Computed values

r2SCAN meta-GGA gives a (010) slab of orthorhombic HfNiGe [Pnma] (thickness t = 7.7 Å) a work function of 4.39 eV.
DFT (PBEsol) gives N substituting for O in BaSrHfNbO6 [F-43m] (1 in 24) a density of states within about 0.4 eV of the Fermi level of 0.189 states/eV per atom.
DFT-LDA predicts that a neutral Ge-on-Tl antisite in rhombohedral Tl2MnGeCl6 [R-3] (supercell of 30 atoms) (remark: not the ground state) has a net spin moment of the cell of 16 μB and a largest spin moment on one atom of 4.713 μB.
HSE06 hybrid DFT gives a (110) slab of tetragonal ordered W0.5Mo0.5Si [P4mm] (thickness t = 11.2 Å) a work function of 4.57 eV.
r2SCAN+D3(BJ) predicts that a nanosheet of monoclinic InGa2Te3 [C2/m] (2 ML) has a cleavage energy of 0.26 J/m2.
HSE06 hybrid DFT gives a (101) slab of tetragonal Nb5Se4 [I4/m] (thickness t = 9.7 Å) a density of states within about 0.2 eV of the Fermi level of 0.473 states/eV per atom.
rMS-RPBEl gives a Pb dopant on an In site in tetragonal Au2Zn2In [I4/mmm] (sublattice concentration 1/5) a density of states within about 0.4 eV of the Fermi level of 0.306 states/eV per atom.
MS-B86bl gives trigonal RhCoNiAl3 [P3m1] (remark: doubtful: it includes the strain energy of another functional's geometry) a formation energy of -0.81 eV/atom.
BEEF-vdW predicts that the (11-20) surface of NiAgAl3 [R3m] (5.7 Å film) has a work function of 4.47 eV.
SevenNet-l3i5 (machine-learned potential) predicts that a neutral Zr-on-Pd antisite in tetragonal Zr2Nb2Pd [I4/mmm] (25-atom simulation cell, with respect to the elemental phases) has a formation energy of 2.37 eV.
PET-MAD-S 1.6 (machine-learned potential) predicts that an As dopant on a Te site (site 4 of 5) in triclinic Ge6STe5 [P1] (sublattice concentration 1/10) (remark: doubtful) has a substitution energy of 0.43 eV.
PBEsol+DMFT gives orthorhombic chromium(IV) oxide [Pnma] a largest lasting moment of a d shell in the paramagnet of 1.952 μB and a largest instantaneous moment of a d shell of 2.366 μB.
r2SCAN+SOC gives a (11-20) slab of trigonal RbNaHgF6 [P312] (thickness t = 8.8 Å) a surface energy of 0.25 J/m2.
HISS predicts that a N dopant on an O site (site 4 of 6) in triclinic In2CrMnO6 [P1] (sublattice concentration 1/18) has a calculated widest gap near the Fermi level of 3.026 eV, a calculated gap between filled and empty levels of 3.026 eV, a net spin moment of the cell of 20 μB and a largest spin moment on one atom of 3.515 μB.
r2SCAN+SOC predicts that a W dopant on a Sc site in tetragonal ScZrN2 [P4/mmm] (10% W doping) has a density of states within about 0.4 eV of the Fermi level of 0.245 states/eV per atom.
PET-OMAD-S (machine-learned potential) gives rhombohedral ZnIn4P4S [R3m] a lowest optical phonon at the zone centre (negative if imaginary) of 37.65 cm⁻¹.